[SevenNet-0 (machine-learned potential)] Sc2GaAl2Sb5 (Imm2): lowest Γ-point phonon frequency excluding acoustic modes (imaginary reported as negative) = 13.90 cm-1
[DFT (PBE)] LiGaF4 (R-3m): lowest Γ-point phonon frequency excluding acoustic modes (imaginary reported as negative) = -82.97 cm-1